Calculated properties

According to r2SCAN+rVV10, a rutile cell of 24 TiO2 formula units with 2 Ti replaced with Sc and 1 O atom removed (most stable of the configurations tested, unstressed, P1 space group) (remark: not checked against measurements) has an effective CN of Sc atoms of 6, a largest deviation of Sc from its ideal lattice site of 0.06 Å and a largest deviation of O from its ideal lattice site of 0.20 Å. According to r2SCAN+rVV10, polar orthorhombic (Pca21) ZrO2 with Sc on 12.5% of the cation sites and compensating vacancies on 3.12% of the O sites ((001) film at +2% biaxial strain, one quasi-random Zr28Sc4O62 cell) (remark: the polar phase is strongly distorted) has an average effective coordination number of Sc of 6.0, a mean bond length at Sc sites of 2.143 Å, an average effective coordination number of Zr of 6.4, a mean bond length at Zr sites of 2.148 Å, an average effective coordination number of O of 3.3 and a mean bond length at O sites of 2.149 Å. According to r2SCAN+rVV10, antipolar orthorhombic (Pbca) Hf0.5Zr0.5O2 with Al on 3.12% of the cation sites, Sc on 3.12% of the cation sites and compensating vacancies on 1.56% of the O sites (stress-free, one quasi-random Hf15Zr15AlScO63 cell) has an average effective coordination number of Sc of 6.8, a mean bond length at Sc sites of 2.175 Å, an average effective coordination number of O of 3.4 and a mean bond length at O sites of 2.126 Å.